Calculated properties

Formula  Space group  System  Functional  Remark  Result
amorphous multicomponent oxide with In, Ga and Zn cations in a mole ratio of 3:1:2  -  O atom (neighbours Ga at 1.90 Å (which has 4 O), Zn at 1.94 Å (4 O), Ga at 2.13 Å (5 O), Ga at 2.30 Å (4 O); 2.84 Å from the defect) at an O vacancy with one H 2.7 Å away (charge 0; as H on metal; the missing O was bonded to 1 In, 1 Ga and 2 Zn; the metals nearest to the vacant site are Ga at 1.7 Å, In at 2.0 Å, Zn at 2.8 Å, Zn at 3.0 Å and Zn at 3.0 Å)  r²SCAN  not checked against measurements; a learned potential made the glass; it may ionize in a larger cell; this form is never the stable one in HSE06  isotropic ¹⁷O hyperfine coupling -33.6 MHz; principal ¹⁷O hyperfine value (smallest in size) -22.3 MHz; principal ¹⁷O hyperfine value (middle in size) -22.5 MHz; principal ¹⁷O hyperfine value (largest in size) -55.9 MHz
unsupported (111) nanosheet comprising 6 cationic layers of orthorhombic Pca21-HfO2  -  P ∥ c, 1×2 supercell of area 90 Å², 2 OH⁻/H⁺ adsorbate pairs on the +/− polar faces, 2 Al on Hf sites plus 1 V_O, dopants in the first cation layer at the − face  one-shot HSE06 on r2SCAN+rVV10 orbitals and geometries  not checked against measurements; includes a lasting rearrangement of the host; sensitive to the arrangement of H; the k-mesh can miss a band edge  ionisation energy (polarization's positive face) 7.26 eV; ionisation energy (polarization's negative face) 6.99 eV; electron affinity (polarization's positive face) 1.70 eV; electron affinity (polarization's negative face) 1.42 eV; calculated band gap (counting any surface states) 5.56 eV
4H-silicon carbide  -  complex formed by carbon on the silicon site and substitutional vanadium on the silicon site, minimum-energy configuration at every charge state  r²SCAN  not checked against measurements  lowest principal value of the elastic dipole (positive if it expands the crystal) (charge -1, Fermi level at the valence band top) -7.8 eV; middle principal value of the elastic dipole (positive if it expands the crystal) (charge -1, Fermi level at the valence band top) -6.1 eV; highest principal value of the elastic dipole (positive if it expands the crystal) (charge -1, Fermi level at the valence band top) -3.4 eV
bulk SiGe (F-43m) in which 3.12% of the germanium sites are occupied by sulfur (impurity density 7.3×10²⁰ cm⁻³)  -  ordered alloy host, periodically repeated neutral impurities of -43m point symmetry, r2SCAN lattice of the dopant-free host, spin-orbit coupling not included  HSE06 on r2SCAN geometries  not checked against measurements; another form is close in energy, and other methods may prefer it; its carriers are neither clearly free nor bound  energy of the conduction valley at L relative to the band edge (undoped host) 0.427 eV
interstitial H near the h-BN/monolayer WSe2 interface  -  0.5 Å inside 1L WSe2 from interface #2, 1 N neighbours at charge +1, 1 B neighbours at charge -1  HSE06+D3(BJ)  one site in one model; a metastable level; includes a wider rearrangement of the stack; not converged with the cell's size; this method missed its lab check  transition level above valence band of h-BN (0/-1) 2.48 eV; transition level below conduction band of h-BN (0/-1) 3.05 eV
orthorhombic Al3Ni  Pnma  complex formed by oxygen in an interstitial position and an aluminum-site vacancy, aluminum vacancy on the 8d site  LAK + defect scattering theory  not checked against measurements; only metastable, as the same atoms are lower as a pair; another form has nearly the same energy  residual resistivity in the dilute limit (averaged over directions) 38.6 μΩ cm per at.%
a Ga vacancy near the interface of HfO2 on GaN(0001)  -  6.1 Å into the GaN from interface 1, the Ga face, (0001), of GaN against HfO2, at a site bonded to 4 N  TASK  one site in one model; not converged with the cell's size; the same calculation in HSE06 missed its lab check  transition level above valence band of GaN (-1/-3) 1.23 eV
C  Fd-3m  Al on C's site next to Be on C's site, charge +1, spin 1, about C3v symmetry  DD-PBE0 on HSE06 geometries  such values missed their lab check; not corrected for spin contamination  zero-field splitting D (spin-spin part only) 1473 MHz; size of the zero-field splitting E (spin-spin part only) 0.00 MHz
NH3-mediated hydrolytic Ge–Ge scission of Ge(GeH3)3-GeH3, a cluster model for germanium, in water  -  direct mechanism with no adduct intermediate, 3 additional explicit waters, etchant concentration 1 mol/L  LC-ωPBE-D3(BJ)/SMD//B3LYP-D4  this method missed its lab check; the change with temperature is unreliable; ωB97M-V's barriers for Ge and SiGe are far above those from measured etch rates  log10 of the Eyring rate per bond in s⁻¹ (80 °C, 1 mol/L of etchant) -11.4
reaction Co(tmeda)Cl2(g) + 3 AlH(CH3)2(g) → CoAl(s) + 2 AlH(CH3)Cl(g) + 4 C2H4(g) + 2 HCN(g) + 11/2 H2(g)  -  tmeda: tetramethylethylenediamine  rev-vdW-DF2  this method missed its lab check, putting depositions too far uphill  electronic reaction energy 4.05 eV; reaction free energy with each gas at 1 bar (200 °C) -3.26 eV; reaction free energy with each gas at 1 bar (300 °C) -4.51 eV; reaction free energy with each gas at 1 bar (400 °C) -5.77 eV
monoclinic zirconia  P21/c  substitutional potassium on the zirconium site  HSE  -  displacement of the K atom from the lattice site (charge +1) 0.72 Å
interstitial H in amorphous In-Mg-Zn oxide (In:Mg:Zn = 3:1:2)  -  mean over sites, Fermi level at the conduction band minimum, against ½H2  r²SCAN  a learned potential made the glass; not checked against measurements; some of its traps are shallow in r2SCAN, and may ionise in a larger cell  formation energy (charge -1) 0.76 eV
Ru(0001) surface with a monolayer of hydrogen adsorbed at fcc hollow sites  -  C atom (in C10H31N5Ta, which has no bond to the surface; bonded to 3 H and N; one of 10 alike) of reacted Ta(NMe2)5 (turned into C10H31N5Ta (with H from the slab, with no bond to the surface)), θ = 0.99 nm⁻²  PBEsol ΔSCF on r2SCAN+rVV10 geometries  not checked against measurements; other products may be lower; the hole is probably overscreened in this small cell; a charge-transfer final state, so the main line may lie higher  core-level C 1s binding-energy shift (relative to C bonded to 3 H and N in gaseous Ta(NMe2)5, after adding the adsorbate-free surface's work function) 0.90 eV
diamond-cubic germanium  -  complex formed by carbon on a lattice site and the vacancy, at the measured lattice, charge -1, spin 1/2, about Cs symmetry, nucleus: Ge with 4 Ge at 2.44 to 2.46 Å, 5.8 Å from the atom with the most spin, mean of 2 alike  r2SCAN on HSE06 geometries  sensitive to the k-mesh; the isotropic part lacks core polarization  isotropic ⁷³Ge hyperfine coupling a -2.80 MHz; axial ⁷³Ge hyperfine coupling b (A∥ = a + 2b) -1.03 MHz
2H-MoS2  P63/mmc  Nb on Mo's site next to O on S's site, 2H polytype, at the measured lattice, charge -1, Cs symmetry, local vibrational mode: the 2nd highest of 4  GGA-PBEsol  may lie within the host's longitudinal optical band  harmonic wavenumber 486 cm-1
wurtzite gallium nitride  -  complex formed by substitutional boron on the gallium site and a nitrogen-site vacancy, total magnetization (μB): 1 for q = +2, 0 for q = +1, metastable minimum for q = +1  HISS  one charge is never the lowest (negative U); such values missed their lab check  vertical emission energy if radiative (electron capture at charge +2) 1.78 eV; vertical photoionization energy (electron release from charge +1) 3.96 eV; vertical emission energy if radiative (hole capture at charge +1) 0.10 eV; vertical photoionization energy (hole release from charge +2) 2.28 eV
IrH(CO)4 on O-precovered Ir(111) (7.4 O/nm²)  -  lateral cell area: 1.61 nm²  rev-vdW-DF2  an adsorbed state may be short-lived  net Bader charge on the adsorbate -0.04 e; work function change on adsorption -0.30 eV; highest harmonic wavenumber of the adsorbate 2083 cm-1
a-InGaZnO4 (cooling rate 270 K/ps)  -  Ga atom (bonded to 5 O; 3.75 Å from the defect) at an O vacancy with one H 2.3 Å away (charge -1; as H on metal; the missing O was bonded to 2 In and 2 Zn; the metals nearest to the vacant site are Zn at 1.6 Å, In at 1.8 Å, Zn at 1.9 Å, In at 2.3 Å and Ga at 3.4 Å)  r²SCAN  such values missed their lab check; a learned potential made the glass; it may ionize in a larger cell; metals trap two of the electrons, and in HSE06 such forms are almost never as stable as charge +1  quadrupole coupling C_Q of ⁷¹Ga -15.2 MHz; field-gradient asymmetry η 0.77
freestanding (110)-oriented rutile TiO2 (P42/mnm) film 6 cation layers thick  -  (2×1) surface supercell, unpassivated, 2 Gd_Ti + 1 V_O per 38 Å², dopants in the central layers  r2SCAN+rVV10  not checked against measurements  solution energy (taking up bixbyite Gd2O3 and giving off rutile TiO2) 0.822 eV per Gd; magnitude of the change on doping in the vacuum-level step 0.73 eV
monoclinic hafnium oxide  -  complex formed by substitutional lutetium on the hafnium site and an oxygen-site vacancy, charge 0, spin 1/2, on the O site with 3 Hf at a mean 2.08 Å, about C1 symmetry, nucleus: Hf with 6 O at 2.03 to 2.22 Å, with the most spin  DD-PBE0 on HSE06 geometries  -  net spin on the atom (in its Voronoi cell) 0.288 electrons
antiparallel bilayer of GaSe-type AlS on HfS2 in AbC AccA stacking  -  bottom-up stacking notation, uppercase anions, strained into a commensurate 1×1 cell  LDA  not checked against measurements  interlayer spacing between the facing atomic planes 2.921 Å; electrostatic potential step (vacuum above minus below) 89.3 mV; interlayer shear mode of rigid layers 20.1 cm-1; interlayer breathing mode of rigid layers 39.9 cm-1
Mg-substituted wurtzite ZnS (25% cation-site substitution)  -  zero external stress, single Zn36Mg12S48 SQS cell, concerted ferroelectric switching via layered hexagonal geometry  HSE06 on r2SCAN+rVV10 geometries  not checked against measurements  switching barrier 272.2 meV per formula unit
a-TiO2  -  reaction Ti-O + H2S → Ti-SH + H-O of one molecule with one Ti-O bond, single site chosen for a low-energy TS and product: bond length 2.08 Å, Ti under attack bound to 5 O, departing O bound to 2 Ti with a bond angle of 143°  r2SCAN on r2SCAN+rVV10 geometries  barely checked against measurements; a learned potential made the glass; other bonds change too; probably about 0.2 eV too low, to judge by coupled cluster on molecules; the search is unsure in glasses with a metal; the attacked bond doesn't fully break; includes a lasting rearrangement of the glass  transition-state energy (relative to the free gas and the empty glass) 1.19 eV
cubic potassium tantalate (KTaO3)  Pm-3m  cubic perovskite-type, shear loading on the (110)[1-10] system, other σ_ij = 0  r²SCAN  past the first instability in r2SCAN  distance between the Ta-O neighbours that the load stretches most (at 1.4% shear strain) 2.010 Å; distance between the Ta-O neighbours that the load stretches most (at 3.5% shear strain) 2.032 Å; distance between the Ta-O neighbours that the load stretches most (at 7% shear strain) 2.074 Å; distance between the Ta-O neighbours that the load stretches most (at 10.5% shear strain) 2.119 Å; distance between the Ta-O neighbours that the load stretches most (at 14% shear strain) 2.168 Å; distance between the Ta-O neighbours that the load stretches most (at 17.5% shear strain) 2.220 Å
hydroxylated α-Al2O3 (0001) facet with bridge-bonded OH at a surface concentration of 15.3/nm²  -  C atom (in C12H29N3Ta; bonded to 3 H and C; one of 7 alike) of the adsorbed product of the step O-H* + Ta(NtBu)(NEt2)3 → O-Ta(NtBu)(NEt2)2* + HNEt2, θ = 0.73 nm⁻²  HSE06 ΔSCF on r2SCAN+rVV10 geometries  its lab check passed, but had no case like this; the product may have lower forms  core-level C 1s binding energy (from the vacuum level of the adsorbate-free surface, calibrated to one measured line) 288.72 eV
gas-phase dissociative ionization e⁻ + V(iPr)Cl3 → V(iPr)Cl2⁺ + Cl + 2 e⁻  -  -  CCSD(T)//ωB97X-D3(BJ)  not checked against measurements; some of this molecule's thresholds have a large triples correction  thermochemical threshold energy at 0 K 11.39 eV
wurtzite AlN  P63mc  Ti on Al's site next to Zn on Al's site, charge -1, spin 1/2, about Cs symmetry, nucleus: N with 3 Al at 1.87 Å and 1 Ti at 2.10 Å, 2.1 Å from the atom with the most spin  r2SCAN on HSE06 geometries  -  quadrupole coupling eQVzz/h of ¹⁴N 0.25 MHz; net spin on the atom (in its Voronoi cell) 0.031 electrons
gaseous Ti(iPr)(OMe)3  -  name: isopropyltrimethoxotitanium  G0W0@ωB97X-D3(BJ)//ωB97X-D3(BJ)  not checked against measurements  binding energy of occupied level 7 (counted from the highest, with levels of like energy grouped) 13.7 eV; binding energy of occupied level 8 (counted from the highest, with levels of like energy grouped) 14.4 eV; binding energy of occupied level 9 (counted from the highest, with levels of like energy grouped) 14.9 eV; binding energy of occupied level 10 (counted from the highest, with levels of like energy grouped) 15.1 eV; binding energy of occupied level 11 (counted from the highest, with levels of like energy grouped) 15.2 eV; binding energy of occupied level 12 (counted from the highest, with levels of like energy grouped) 15.4 eV
tetragonal hafnium silicate (HfSiO4)  I41/amd  cobalt in an interstitial position  HSE  a lower state may be missing; less sure for a partly filled d or f shell; the host's gap may be too narrow; this method missed its lab check  transition level above valence band (+3/+2) 1.11 eV; transition level below conduction band (+3/+2) 6.14 eV; transition level above valence band (+2/+1) 3.14 eV; transition level below conduction band (+2/+1) 4.10 eV; transition level above valence band (+1/0) 5.66 eV; transition level below conduction band (+1/0) 1.58 eV
amorphous multicomponent oxide with In, Ga and Zn cations in a mole ratio of 1:2:1  -  In atom (bonded to 6 O; 3.04 Å from the defect) at interstitial H (charge +1; as a hydroxyl; nearest metals Ga at 2.3 Å, Ga at 2.6 Å, In at 2.7 Å, Ga at 2.8 Å and In at 3.0 Å)  r²SCAN  not checked against measurements; a learned potential made the glass; without the cell's charged background, about 0.2 eV higher per unit of positive charge; with the core hole its sign may differ  initial-state In 1s binding-energy shift (relative to its element's mean in the defect-free film) -0.40 eV; initial-state In 1s binding-energy shift (relative to the same atom without the defect) 0.26 eV
tetragonal strontium titanate  -  substitutional manganese on the titanium site, charge 0, spin 3/2, about C1 symmetry, nucleus: O with 1 Mn at 1.86 Å, 1 Ti at 2.07 Å and 4 Sr at 2.68 to 2.76 Å, 1.86 Å from the atom with the most spin, mean of 2 alike  r2SCAN on HSE06 geometries  some of the distortion may be the host's own; its structure isn't quite that of the measured centre; in a test radical the isotropic part was over 25% off the all-electron value  isotropic ¹⁷O hyperfine coupling a -2.11 MHz; axial ¹⁷O hyperfine coupling b (A∥ = a + 2b) 3.78 MHz
the gas-phase reaction HfCp2Cl2 + cyclo[OSiH2OSiH2OSiH2] → Hf(OSiH2OSiH2OSiH2(cyclo[CHCHCHCHCH]))CpCl2  -  second reactant: a molecular model of a siloxane ring of three Si; surface modeled: silica  ωB97X-D3(BJ)  -  Hirshfeld charge on the Hf in the product 0.64 e; Hirshfeld charge on the Si at the reaction site in the product 0.42 e